According to PET-OMat-S (machine-learned potential), zircon-type ScPO4 (+1.5% uniaxial strain along [110], other dimensions held) has an E_strain of 1.355 meV atom⁻¹ and a uniaxial stress (+ tensile, − compressive) of 2.594 GPa.

According to PBE, tetragonal Ru3O4 [I41/amd] (on the lattice of Fe3O4) has a magnetic moment per atom of 0.09 μB/atom.